Formula, Space group, Theory, Computed Eg [eV]
CdO₆Ra₂Re, Fm3̄m, HSE06 hybrid DFT, 1.26